Computed values

The band of the bend of OH bonded to Si (mixed with the Si-O stretch of OH bonded to Si; motion of the slab's own bonds; one mode per cell) at the reacting site before the step O-H* + HfCp(NMe2)3 → O-Hf(NMe2)3* + CpH on α-cristobalite SiO2(101) with a single-silanol density of 4.9 nm⁻² (1.6 nm² supercell) was studied in PBEsol (remark: such values missed their lab check in r2SCAN+rVV10), where its band position (harmonic approximation) equals 991 cm-1.